Calculated properties

When a nanosheet of BiInS₃ is calculated with HSE06+D4, the theoretical VBM–CBM gap is 2.15 eV.
When Ba3MnSb2O9 [C2/c] is calculated with PBE+U, the cell length a is 5.981 Å, the length of lattice vector b is 10.34 Å, the cell parameter along the c axis is 14.80 Å and the angle between the a and c axes of the conventional cell is 91.60 deg.